Computed values

elementary step HfH(NH₂)* → HfH* + NH₂* on HfN(100) with mixed Hf/N termination
functional: RPBE//rev-vdW-DF2
barrier height from the adsorbed reactant to the transition state: 1.36 eV

elementary step Co(CH₂CHCH₂)(CO)₃* → Co(CH₂CHCH₂)(CO)₂* + CO* on CoSi₂(110) with mixed Co/Si termination
functional: RPBE//rev-vdW-DF2
remark: an adsorbed state has a lower form, perhaps behind a barrier; DFT didn't follow the whole path; the reactant is unbound in this method, so this means little
barrier height from the adsorbed reactant to the transition state: 0.37 eV

elementary step CH₃OH* → CH₃* + OH* on Ti₅Si₃(0001) with mixed Si/Ti termination
functional: RPBE//rev-vdW-DF2
remark: the program warned about an electronic state
barrier height from the adsorbed reactant to the transition state: 1.00 eV
transition-state energy relative to the gas-phase reactant: 0.48 eV

reaction Ru(PhEt)(chd)* → Ru(cyclo[C(CH2CH2)CHCHCHCHCH])(chd)* + H* on Ru(10-15) precovered with 5.9 NH per nm², 1.69 nm² cell, PhEt: ethylbenzene, chd: 1,3-cyclohexadiene
functional: rev-vdW-DF2
remark: this method missed its lab check on clean surfaces' barriers; a bond is so stretched that an adsorbate may be little more than its pieces; the layer rearranges into a higher form than its reference, and a lower one may exist; an adsorbate's ring lies on the surface, and has nearly left its metal; it may split as it lands; the search may have missed a lower arrangement of the layer
barrier height from the adsorbed reactant to the transition state: 0.90 eV

Cl loss from SiClCH₃* to give SiCH₃* and Cl* on the Si-terminated (210) facet of HfSi (axis convention b < c < a)
functional: RPBE//rev-vdW-DF2
remark: the saddle has no imaginary mode on a rigid slab; the top lies below the separated reactants or products
barrier height from the adsorbed reactant to the transition state: 0.06 eV

the reaction SiH4* → SiH3* + H* on Si-terminated Mo3Si(110) precovered with 17.7 F per nm², 1.35 nm² cell
functional: RPBE//rev-vdW-DF2
remark: the surface itself rearranges; it may split as it lands; the barrier may be too high, as the path starts above the reactants' lowest state; the layer rearranges into a higher form than its reference, and a lower one may exist
barrier height from the adsorbed reactant to the transition state: 3.00 eV

the reaction AlFI* → AlF* + I* on Al-terminated NiAl(100)
functional: RPBE//rev-vdW-DF2
remark: the saddle is mainly another motion than the bond's breaking
barrier height from the adsorbed reactant to the transition state: 0.03 eV

Cl loss from Al(CH₃)₂Cl* to give Al(CH₃)₂* and Cl* on the Al-terminated (110) facet of Al₃Ta already carrying 15.1 F adatoms per nm², in-plane cell area 1.4 nm²
functional: optB88-vdW//rev-vdW-DF2
remark: the same calculation in rev-vdW-DF2 missed its lab check on clean surfaces' barriers; the surface itself rearranges; the layer rearranges into a lower form than its reference; the layer has a lower arrangement that the search missed; counts from the reactant's rearranged layer; the search may have missed a lower arrangement of the layer; may include a further rebuilding of the surface
barrier height from the adsorbed reactant to the transition state: 0.04 eV

formation of SiH₃SiHSiH₃* and H* from Si₃H₈* on the Co/Si-terminated CoSi(100) slab with CH₂CHCH₂ preadsorbed at a surface density of 3.4 nm⁻², in-plane cell area 1.17 nm²
functional: rev-vdW-DF2
remark: this method missed its lab check on clean surfaces' barriers; the layer rearranges into a higher form than its reference, and a lower one may exist; it may split as it lands
barrier height from the adsorbed reactant to the transition state: 0.42 eV

reaction AlI* → Al* + I* on Al/Cu-terminated θ-CuAl2(101)
functional: rev-vdW-DF2
remark: this method missed its lab check
barrier height from the adsorbed reactant to the transition state: 0.21 eV
transition-state energy relative to the gas-phase reactant: -1.80 eV

the reaction CH2OH* → CHOH* + H* on Rh(100)
functional: rev-vdW-DF2
remark: this method missed its lab check
barrier height from the adsorbed reactant to the transition state: 0.25 eV

the reaction Ni(CH3C(O)CHC(CH2)O)(acac)* → Ni(acac)* + CH3C(O)CHC(CH2)O* on Al-terminated Ni2Al3(10-11), acac: acetylacetonate
functional: RPBE//rev-vdW-DF2
remark: the barrier may be far too high, as the path may not begin at the reactant's lowest pose
barrier height from the adsorbed reactant to the transition state: 0.76 eV